First-principles data

DFT (PBEsol) predicts that the W$_{2}$Mo (010) surface in #69 (11.1 Å thick film) has a mean nearest-neighbour (NN) spacing of 2.667 angstrom, a film thickness (nucleus to nucleus) of 8.744 angstrom and a closest atom–atom distance of 2.644 angstrom.

BLYP gives ordered Mg$_{0.2}$Cd$_{0.2}$Zn$_{0.6}$Se in #44 an electron band mass of 0.11 m_e.

DFT-LDA predicts that a sheet of Re3S4Cl in P-1 (1 layer) (remark: doubtful: it includes the strain energy of another functional's geometry) has an E$_{form}$ of -0.71 eV/atom.

PET-MAD-S 1.6 (machine-learned potential) gives boron-site phosphorus (P$_\text{B}$) in TiB in #62 (1 out of 16) a ΔE$_{sub}$ of -0.76 eV.

DFT (PBE) gives the ZrNiSi$_{2}$ (100) surface in #31 (7.7 Å thick film) a work function φ of 4.03 eV.

DFT (r2SCAN) gives the NbPS (001) surface in #71 (12.0 Å thick film) (remark: doubtful: it includes the strain energy of another functional's geometry) a γ$_{surf}$ of 1.30 J/m^2.

WC predicts that Zr substituting for Ta in Li2TaNbO6 in R3 (1 in 4) has a cell spin magnetic moment of 1 μB and a largest single-site spin moment (m$_{max}$) of 0.092 μB.

DFT (PBEsol) predicts that the ordered Hf$_{0.5}$Zr$_{0.5}$ (11$\bar{2}$0) surface in #187 (7.9 Å thick film) has a work function φ of 3.18 eV.

DFT (PBEsol) gives the rock-salt HfN (001) surface in #225 (9.1 Å thick film) a work function φ of 2.26 eV. In the lab, HfN (Fm-3m) shows a work function of 3.7 eV.

PET-OMat-S (machine-learned potential) gives the zinc-blende GaAs (110) surface (16.0 Å thick film) a γ$_{surf}$ of 0.54 J/m^2. In experiments on the (110) surface of GaAs (F-43m), the surface energy is 0.76 J/m² (single crystal, (110) face, double cantilever beam).

vdW-DF-C09 gives the Li$_{4}$AgCuSb$_{2}$ (11$\bar{2}$0) surface in #160 (4.6 Å thick film) an electron affinity of 2.65 eV.

r2SCAN+rVV10 predicts that the Hf$_{2}$TiC$_{3}$ (010) surface in #65 (20.3 Å thick film) has an average DOS within approximately ±0.2 eV of the Fermi level of 0.118 states/eV per atom.